- NbV₃O₄(PO₄)₄ [I4, tetragonal], temperature: 300: r2SCAN+U lattice thermal conductivity in its best direction at 300 K by the Boltzmann equation in r2SCAN+U 8.70 W/(m K), mean lattice thermal conductivity with one isotope of each element at 300 K by the Boltzmann equation in r2SCAN+U 6.66 W/(m K), share of the heat-carrying phonons' scattering that is by four-phonon collisions at 300 K by the Boltzmann equation in r2SCAN+U 10.3 %, free path beyond which half of the heat is carried at 300 K by the Boltzmann equation in r2SCAN+U 48.7 nm, lattice thermal conductivity along a at 300 K by the Boltzmann equation in r2SCAN+U 8.70 W/(m K), lattice thermal conductivity along b at 300 K by the Boltzmann equation in r2SCAN+U 8.70 W/(m K)
- Mg4VO5 [I4/m], temperature: 300: r2SCAN+U (remark: without scattering by spins) lattice thermal conductivity in its best direction at 300 K by the Boltzmann equation in r2SCAN+U 33.99 W/(m K), mean lattice thermal conductivity with one isotope of each element at 300 K by the Boltzmann equation in r2SCAN+U 35.03 W/(m K), lattice thermal conductivity along a at 300 K by the Boltzmann equation in r2SCAN+U 32.97 W/(m K), lattice thermal conductivity along b at 300 K by the Boltzmann equation in r2SCAN+U 32.97 W/(m K), lattice thermal conductivity along c at 300 K by the Boltzmann equation in r2SCAN+U 33.99 W/(m K)
- CuCmO2 [R-3m], temperature: 300, grain: 50: r2SCAN+U (remark: without scattering by spins) lattice thermal conductivity in its best direction at 300 K by the Boltzmann equation in r2SCAN+U 4.79 W/(m K), mean lattice thermal conductivity with one isotope of each element at 300 K by the Boltzmann equation in r2SCAN+U 4.69 W/(m K), lattice thermal conductivity along a at 300 K by the Boltzmann equation in r2SCAN+U 4.61 W/(m K), lattice thermal conductivity along b at 300 K by the Boltzmann equation in r2SCAN+U 4.61 W/(m K), lattice thermal conductivity along c at 300 K by the Boltzmann equation in r2SCAN+U 4.79 W/(m K)
- ZrWO₄ [R3̄m, rhombohedral], temperature: 300: r2SCAN+U (remark: without scattering by spins) lattice thermal conductivity in its best direction at 300 K by the Boltzmann equation in r2SCAN+U 17.13 W/(m K), mean lattice thermal conductivity with one isotope of each element at 300 K by the Boltzmann equation in r2SCAN+U 16.56 W/(m K), lattice thermal conductivity along a at 300 K by the Boltzmann equation in r2SCAN+U 17.13 W/(m K), lattice thermal conductivity along b at 300 K by the Boltzmann equation in r2SCAN+U 17.13 W/(m K), lattice thermal conductivity along c at 300 K by the Boltzmann equation in r2SCAN+U 15.08 W/(m K)
- Cs₅Tl₃Ni₈Cr₁₂O₄₈ [R3, rhombohedral], temperature: 300: r2SCAN+U (remark: without scattering by spins) lattice thermal conductivity in its best direction at 300 K by the Boltzmann equation in r2SCAN+U 0.68 W/(m K), mean lattice thermal conductivity with one isotope of each element at 300 K by the Boltzmann equation in r2SCAN+U 0.68 W/(m K), lattice thermal conductivity along a at 300 K by the Boltzmann equation in r2SCAN+U 0.68 W/(m K), lattice thermal conductivity along b at 300 K by the Boltzmann equation in r2SCAN+U 0.68 W/(m K), lattice thermal conductivity along c at 300 K by the Boltzmann equation in r2SCAN+U 0.66 W/(m K)
- AgCu₃O₂ [R3̄m, rhombohedral], temperature: 300: r2SCAN+U lattice thermal conductivity in its best direction at 300 K by the Boltzmann equation in r2SCAN+U 3.21 W/(m K), mean lattice thermal conductivity with one isotope of each element at 300 K by the Boltzmann equation in r2SCAN+U 2.48 W/(m K), share of the heat-carrying phonons' scattering that is by four-phonon collisions at 300 K by the Boltzmann equation in r2SCAN+U 21.0 %, free path beyond which half of the heat is carried at 300 K by the Boltzmann equation in r2SCAN+U 5.3 nm, lattice thermal conductivity along a at 300 K by the Boltzmann equation in r2SCAN+U 2.10 W/(m K), lattice thermal conductivity along b at 300 K by the Boltzmann equation in r2SCAN+U 2.10 W/(m K)
- MnVF₄ [P2/m, monoclinic], temperature: 300: r2SCAN+U (remark: without scattering by spins) lattice thermal conductivity in its best direction at 300 K by the Boltzmann equation in r2SCAN+U 8.93 W/(m K), mean lattice thermal conductivity with one isotope of each element at 300 K by the Boltzmann equation in r2SCAN+U 5.58 W/(m K), lattice thermal conductivity along a at 300 K by the Boltzmann equation in r2SCAN+U 3.85 W/(m K), lattice thermal conductivity along b at 300 K by the Boltzmann equation in r2SCAN+U 8.93 W/(m K), lattice thermal conductivity along c at 300 K by the Boltzmann equation in r2SCAN+U 4.11 W/(m K)
- Mg₄MnO₅ [I4/m, tetragonal], temperature: 300: r2SCAN+U (remark: without scattering by spins) lattice thermal conductivity in its best direction at 300 K by the Boltzmann equation in r2SCAN+U 19.50 W/(m K), mean lattice thermal conductivity with one isotope of each element at 300 K by the Boltzmann equation in r2SCAN+U 19.77 W/(m K), lattice thermal conductivity along a at 300 K by the Boltzmann equation in r2SCAN+U 19.50 W/(m K), lattice thermal conductivity along b at 300 K by the Boltzmann equation in r2SCAN+U 19.50 W/(m K), lattice thermal conductivity along c at 300 K by the Boltzmann equation in r2SCAN+U 18.80 W/(m K)
- GaMoO₃ [P6₃/mmc, hexagonal], temperature: 300, grain: 20: r2SCAN+U (remark: without scattering by spins) lattice thermal conductivity in its best direction at 300 K by the Boltzmann equation in r2SCAN+U 54.18 W/(m K), mean lattice thermal conductivity with one isotope of each element at 300 K by the Boltzmann equation in r2SCAN+U 53.39 W/(m K), lattice thermal conductivity along a at 300 K by the Boltzmann equation in r2SCAN+U 54.18 W/(m K), lattice thermal conductivity along b at 300 K by the Boltzmann equation in r2SCAN+U 54.18 W/(m K), lattice thermal conductivity along c at 300 K by the Boltzmann equation in r2SCAN+U 44.22 W/(m K)
- paramelaconite (Cu₄O₃), temperature: 300: r2SCAN+U (remark: without scattering by spins) lattice thermal conductivity in its best direction at 300 K by the Boltzmann equation in r2SCAN+U 16.17 W/(m K), mean lattice thermal conductivity with one isotope of each element at 300 K by the Boltzmann equation in r2SCAN+U 14.65 W/(m K), lattice thermal conductivity along a at 300 K by the Boltzmann equation in r2SCAN+U 16.17 W/(m K), lattice thermal conductivity along b at 300 K by the Boltzmann equation in r2SCAN+U 16.17 W/(m K), lattice thermal conductivity along c at 300 K by the Boltzmann equation in r2SCAN+U 10.30 W/(m K)
- HgNiPtO4 [P4122], temperature: 300, grain: 50: r2SCAN+U (remark: without scattering by spins) lattice thermal conductivity in its best direction at 300 K by the Boltzmann equation in r2SCAN+U 3.27 W/(m K), mean lattice thermal conductivity with one isotope of each element at 300 K by the Boltzmann equation in r2SCAN+U 2.91 W/(m K), lattice thermal conductivity along a at 300 K by the Boltzmann equation in r2SCAN+U 2.66 W/(m K), lattice thermal conductivity along b at 300 K by the Boltzmann equation in r2SCAN+U 2.66 W/(m K), lattice thermal conductivity along c at 300 K by the Boltzmann equation in r2SCAN+U 3.27 W/(m K)
- Pt₂TiO₆ [P3̄1m, trigonal], temperature: 300: r2SCAN+U lattice thermal conductivity in its best direction at 300 K by the Boltzmann equation in r2SCAN+U 33.11 W/(m K), mean lattice thermal conductivity with one isotope of each element at 300 K by the Boltzmann equation in r2SCAN+U 29.40 W/(m K), share of the heat-carrying phonons' scattering that is by four-phonon collisions at 300 K by the Boltzmann equation in r2SCAN+U 2.6 %, free path beyond which half of the heat is carried at 300 K by the Boltzmann equation in r2SCAN+U 67.8 nm, lattice thermal conductivity along a at 300 K by the Boltzmann equation in r2SCAN+U 33.11 W/(m K), lattice thermal conductivity along b at 300 K by the Boltzmann equation in r2SCAN+U 33.11 W/(m K)
- Li2NiSnO4 [P4122], temperature: 300: r2SCAN+U (remark: without scattering by spins) lattice thermal conductivity in its best direction at 300 K by the Boltzmann equation in r2SCAN+U 4.60 W/(m K), mean lattice thermal conductivity with one isotope of each element at 300 K by the Boltzmann equation in r2SCAN+U 3.95 W/(m K), lattice thermal conductivity along a at 300 K by the Boltzmann equation in r2SCAN+U 3.58 W/(m K), lattice thermal conductivity along b at 300 K by the Boltzmann equation in r2SCAN+U 3.58 W/(m K), lattice thermal conductivity along c at 300 K by the Boltzmann equation in r2SCAN+U 4.60 W/(m K)
- Cs₂InHfV₃O₁₂ [P2₁3, cubic], temperature: 300: r2SCAN+U lattice thermal conductivity in its best direction at 300 K by the Boltzmann equation in r2SCAN+U 1.07 W/(m K), mean lattice thermal conductivity with one isotope of each element at 300 K by the Boltzmann equation in r2SCAN+U 1.07 W/(m K), share of the heat-carrying phonons' scattering that is by four-phonon collisions at 300 K by the Boltzmann equation in r2SCAN+U 21.1 %, free path beyond which half of the heat is carried at 300 K by the Boltzmann equation in r2SCAN+U 35.3 nm, lattice thermal conductivity along a at 300 K by the Boltzmann equation in r2SCAN+U 1.07 W/(m K), lattice thermal conductivity along b at 300 K by the Boltzmann equation in r2SCAN+U 1.07 W/(m K)
- MgMoO₄ [P2₁/c, monoclinic], temperature: 300: r2SCAN+U lattice thermal conductivity in its best direction at 300 K by the Boltzmann equation in r2SCAN+U 0.97 W/(m K), mean lattice thermal conductivity with one isotope of each element at 300 K by the Boltzmann equation in r2SCAN+U 0.88 W/(m K), share of the heat-carrying phonons' scattering that is by four-phonon collisions at 300 K by the Boltzmann equation in r2SCAN+U 34.0 %, free path beyond which half of the heat is carried at 300 K by the Boltzmann equation in r2SCAN+U 2.3 nm, lattice thermal conductivity along a at 300 K by the Boltzmann equation in r2SCAN+U 0.89 W/(m K), lattice thermal conductivity along b at 300 K by the Boltzmann equation in r2SCAN+U 0.79 W/(m K)
- NiMo(BO₃)₂ [R3̄, rhombohedral], temperature: 300: r2SCAN+U (remark: without scattering by spins) lattice thermal conductivity in its best direction at 300 K by the Boltzmann equation in r2SCAN+U 18.98 W/(m K), mean lattice thermal conductivity with one isotope of each element at 300 K by the Boltzmann equation in r2SCAN+U 18.44 W/(m K), lattice thermal conductivity along a at 300 K by the Boltzmann equation in r2SCAN+U 18.98 W/(m K), lattice thermal conductivity along b at 300 K by the Boltzmann equation in r2SCAN+U 18.98 W/(m K), lattice thermal conductivity along c at 300 K by the Boltzmann equation in r2SCAN+U 15.18 W/(m K)